First-principles data

Q: What does r2SCAN on HSE06 geometries give for the Ti_Si–Be_Si center in 4H-silicon carbide (P6_3mc, No. 186) (4H polytype, charge -1, spin 1/2, on the hexagonal site of Si and the quasi-cubic site of Si, about C1 symmetry, nucleus: C with 3 Si at 1.86 Å, with the most spin)?
A: The net spin on the atom (in its Voronoi cell) is 0.535 electrons.

Q: What does PBEsol on HSE06 geometries give for the Vac_O–Nb_Hf center in baddeleyite-type hafnium oxide (charge -1, spin 1, on the O site with 4 Hf at a mean 2.20 Å, about C1 symmetry, nucleus: Hf with 7 O at 2.04 to 2.26 Å, 3.41 Å from the atom with the most spin)?
A: The net spin on the atom (in its Voronoi cell) is 0.014 electrons.